DFT results

At the B3LYP-D4/C-PCM with no outer waters level, [Ga(CH3O3S)(H2O)5]2+ in water (octahedral, singlet, ligand bound by 1 sulfuryl O; ligand, in any protonation state: methanesulfonate) shows a bond length from Ga to the ligand's sulfuryl O of 1.946 Å, a shortest Ga–OH2 bond length of 1.987 Å and a longest Ga–O(H2O) bond of 2.014 Å.